Li5TaS4Br2 in Amm2 was studied in r2SCAN, static, by perturbation theory, where its largest static d for like polarisations equals 10.45 pm/V and its powder-averaged static d equals 6.06 pm/V.